Within binary-encounter-Bethe (BEB) theory on Hartree-Fock orbitals with an ωB97M-V threshold, gaseous Co(CO)(NO)(py) (name: carbonyl(nitrosyl)(pyridine)cobalt) (remark: not checked against measurements; its ionization threshold is unsure; spin-contaminated) is found to have a k_iz (Maxwellian, T_e = 2 eV) of 8.1e-16 m³/s, a k_iz (Maxwellian, T_e = 3 eV) of 4.4e-15 m³/s, a k_iz (Maxwellian, T_e = 5 eV) of 2.3e-14 m³/s and a k_iz (Maxwellian, T_e = 10 eV) of 1.2e-13 m³/s.
gaseous In(iPr-fmd)2 (name: bis(N,N'-diisopropylformamidinato)indium) was studied in binary-encounter-Bethe (BEB) theory on G0W0 levels//ωB97X-D3(BJ) (remark: not checked against measurements), where its k_iz (Maxwellian, T_e = 2 eV) equals 2.3e-15 m³/s, its k_iz (Maxwellian, T_e = 3 eV) equals 1.4e-14 m³/s, its k_iz (Maxwellian, T_e = 5 eV) equals 8e-14 m³/s and its k_iz (Maxwellian, T_e = 10 eV) equals 3.9e-13 m³/s.
Within binary-encounter-Bethe (BEB) theory on G0W0 levels//ωB97X-D3(BJ), gaseous SnF (name: tin monofluoride) (remark: not checked against measurements) is found to have a k_iz (Maxwellian, T_e = 2 eV) of 6.7e-16 m³/s, a k_iz (Maxwellian, T_e = 3 eV) of 3.1e-15 m³/s, a k_iz (Maxwellian, T_e = 5 eV) of 1.3e-14 m³/s and a k_iz (Maxwellian, T_e = 10 eV) of 5e-14 m³/s.
gaseous Cr(CO)4(NMe3) (name: tetracarbonyl(trimethylamine)chromium) was studied in binary-encounter-Bethe (BEB) theory on G0W0 levels//ωB97X-D3(BJ) (remark: not checked against measurements), where its k_iz (Maxwellian, T_e = 2 eV) equals 1.2e-15 m³/s, its k_iz (Maxwellian, T_e = 3 eV) equals 6.6e-15 m³/s, its k_iz (Maxwellian, T_e = 5 eV) equals 3.6e-14 m³/s and its k_iz (Maxwellian, T_e = 10 eV) equals 1.8e-13 m³/s.
Within binary-encounter-Bethe (BEB) theory on G0W0 levels//ωB97X-D3(BJ), gaseous ZnCpCl (name: chloro(cyclopentadienyl)zinc) (remark: not checked against measurements) is found to have a k_iz (Maxwellian, T_e = 2 eV) of 5.1e-16 m³/s, a k_iz (Maxwellian, T_e = 3 eV) of 3.9e-15 m³/s, a k_iz (Maxwellian, T_e = 5 eV) of 2.4e-14 m³/s and a k_iz (Maxwellian, T_e = 10 eV) of 1.2e-13 m³/s.
gaseous ZrF2(OH) (name: difluoro(hydroxo)zirconium) was studied in binary-encounter-Bethe (BEB) theory on G0W0 levels//ωB97X-D3(BJ) (remark: not checked against measurements), where its k_iz (Maxwellian, T_e = 2 eV) equals 4e-16 m³/s, its k_iz (Maxwellian, T_e = 3 eV) equals 2.2e-15 m³/s, its k_iz (Maxwellian, T_e = 5 eV) equals 1.2e-14 m³/s and its k_iz (Maxwellian, T_e = 10 eV) equals 5.7e-14 m³/s.
gaseous SnH2(AsH3) (name: (arsine)dihydridotin) was studied in binary-encounter-Bethe (BEB) theory on G0W0 levels//ωB97X-D3(BJ) (remark: not checked against measurements), where its k_iz (Maxwellian, T_e = 2 eV) equals 1e-15 m³/s, its k_iz (Maxwellian, T_e = 3 eV) equals 5.9e-15 m³/s, its k_iz (Maxwellian, T_e = 5 eV) equals 2.8e-14 m³/s and its k_iz (Maxwellian, T_e = 10 eV) equals 1.1e-13 m³/s.
gaseous Zr(OiPr)3 (name: triisopropoxozirconium) was studied in binary-encounter-Bethe (BEB) theory on G0W0 levels//ωB97X-D3(BJ) (remark: not checked against measurements), where its k_iz (Maxwellian, T_e = 2 eV) equals 1.8e-15 m³/s, its k_iz (Maxwellian, T_e = 3 eV) equals 9.9e-15 m³/s, its k_iz (Maxwellian, T_e = 5 eV) equals 5.4e-14 m³/s and its k_iz (Maxwellian, T_e = 10 eV) equals 2.6e-13 m³/s.
Within binary-encounter-Bethe (BEB) theory on G0W0 levels//ωB97X-D3(BJ), gaseous WF3 (name: tungsten trifluoride) (remark: not checked against measurements; a ground state's spin is unsure) is found to have a k_iz (Maxwellian, T_e = 2 eV) of 2.1e-16 m³/s, a k_iz (Maxwellian, T_e = 3 eV) of 1.5e-15 m³/s, a k_iz (Maxwellian, T_e = 5 eV) of 9.4e-15 m³/s and a k_iz (Maxwellian, T_e = 10 eV) of 5e-14 m³/s.
Within binary-encounter-Bethe (BEB) theory on Hartree-Fock orbitals with an ωB97M-V threshold, gaseous VH(vinyl)3 (name: hydridotrivinylvanadium) (remark: not checked against measurements) is found to have a k_iz (Maxwellian, T_e = 2 eV) of 6.5e-16 m³/s, a k_iz (Maxwellian, T_e = 3 eV) of 4.7e-15 m³/s, a k_iz (Maxwellian, T_e = 5 eV) of 2.8e-14 m³/s and a k_iz (Maxwellian, T_e = 10 eV) of 1.3e-13 m³/s.
gaseous Si(CH2tBu)F3 (name: trifluoro(neopentyl)silane) was studied in binary-encounter-Bethe (BEB) theory on G0W0 levels//ωB97X-D3(BJ) (remark: not checked against measurements), where its k_iz (Maxwellian, T_e = 2 eV) equals 1.6e-16 m³/s, its k_iz (Maxwellian, T_e = 3 eV) equals 1.9e-15 m³/s, its k_iz (Maxwellian, T_e = 5 eV) equals 1.7e-14 m³/s and its k_iz (Maxwellian, T_e = 10 eV) equals 1.1e-13 m³/s.
gaseous GaMe3(PMe3) (name: trimethyl(trimethylphosphine)gallium) was studied in binary-encounter-Bethe (BEB) theory on G0W0 levels//ωB97X-D3(BJ) (remark: not checked against measurements), where its k_iz (Maxwellian, T_e = 2 eV) equals 8.7e-16 m³/s, its k_iz (Maxwellian, T_e = 3 eV) equals 6.4e-15 m³/s, its k_iz (Maxwellian, T_e = 5 eV) equals 3.9e-14 m³/s and its k_iz (Maxwellian, T_e = 10 eV) equals 2e-13 m³/s.
gaseous BCl(OH2) (name: aquachloroboron) was studied in binary-encounter-Bethe (BEB) theory on G0W0 levels//ωB97X-D3(BJ) (remark: not checked against measurements), where its k_iz (Maxwellian, T_e = 2 eV) equals 1.3e-16 m³/s, its k_iz (Maxwellian, T_e = 3 eV) equals 1.2e-15 m³/s, its k_iz (Maxwellian, T_e = 5 eV) equals 8.9e-15 m³/s and its k_iz (Maxwellian, T_e = 10 eV) equals 5e-14 m³/s.
Within binary-encounter-Bethe (BEB) theory on G0W0 levels//ωB97X-D3(BJ), gaseous Nb(OEt) (name: ethoxoniobium) (remark: not checked against measurements) is found to have a k_iz (Maxwellian, T_e = 2 eV) of 2e-15 m³/s, a k_iz (Maxwellian, T_e = 3 eV) of 9.3e-15 m³/s, a k_iz (Maxwellian, T_e = 5 eV) of 3.7e-14 m³/s and a k_iz (Maxwellian, T_e = 10 eV) of 1.4e-13 m³/s.
Within binary-encounter-Bethe (BEB) theory on G0W0 levels//ωB97X-D3(BJ), gaseous MgCl(NHMe) (name: chloro(methylamido)magnesium) (remark: not checked against measurements) is found to have a k_iz (Maxwellian, T_e = 2 eV) of 4.5e-16 m³/s, a k_iz (Maxwellian, T_e = 3 eV) of 3.3e-15 m³/s, a k_iz (Maxwellian, T_e = 5 eV) of 2e-14 m³/s and a k_iz (Maxwellian, T_e = 10 eV) of 9.4e-14 m³/s.
Within binary-encounter-Bethe (BEB) theory on G0W0 levels//ωB97X-D3(BJ), gaseous SiClI2 (name: chlorodiiodosilyl radical) (remark: not checked against measurements) is found to have a k_iz (Maxwellian, T_e = 2 eV) of 8.4e-16 m³/s, a k_iz (Maxwellian, T_e = 3 eV) of 6.1e-15 m³/s, a k_iz (Maxwellian, T_e = 5 eV) of 3.5e-14 m³/s and a k_iz (Maxwellian, T_e = 10 eV) of 1.5e-13 m³/s.